Calculated properties

ωB97M-V//r²SCAN+rVV10 predicts that B2H6 adsorbed on SiO₂ (amorphous, dried, strained exposed Si, 1.4 free OH/nm²) (1.45 nm² cell) (remark: not checked against measurements; one patch of a glass that a learned potential made; the slab has a lower form) has an adsorption energy of the intact molecule, negative when bound of -0.41 eV.